DFT results

crystal	system	method	remark	E_seg at the most stable site vs. the same site type in bulk TiSi2 (negative if bound) [eV]
substitutional Ni on Si sites at the (011) twin boundary in C54 TiSi2	0.88 solute atoms per nm², with a the shortest axis and c the longest	GGA-PBEsol	not checked against measurements	-0.53